First-principles data

formula & space group & method & electron effective mass m* [m0] \\
\hline
FrCdICl2 & P4/mmm & LAK & 0.23 \\